DFT results

atomic oxygen adsorbate layer on the Sc/Si-terminated ScSi(010) slab (bulk cell with c < a < b), slab cell with a surface area of 1.16 nm²; rev-vdW-DF2 (remark: the surface itself rearranges; the program warned about an electronic state; may be far too high, as forms that rebuild the surface were set aside); φ (coverage 15.5 nm⁻²): 4.18 eV; q_Bader per adsorbate (average, 15.5 nm⁻²): -1.47 e
cubic cobalt aluminide (CoAl) (Pm3̄m), freestanding nanowire (growth direction [110], diameter 1.31 nm), 48 atoms per unit cell, composition Al₂₄Co₂₄; PBEsol (remark: this method missed its lab check on elements' work functions); work function: 4.39 eV
hexagonal tungsten carbide (WC) (P6̄m2), freestanding nanowire (growth direction [101̄0], diameter 0.46 nm), 8 atoms per unit cell, composition W₄C₄; PBEsol on rescaled r2SCAN geometries (remark: this method missed its lab check on elements' work functions; partly reconstructed from the ideal cut; counted from a Fermi level inside its gap); work function: 5.04 eV
RhAl (Pm-3m), free-standing 0.44 nm diameter [111] nanowire, 6 atoms per repeat, as Al3Rh3; RPBE on rescaled r2SCAN geometries (remark: this method missed its lab check on elements' work functions); work function: 4.57 eV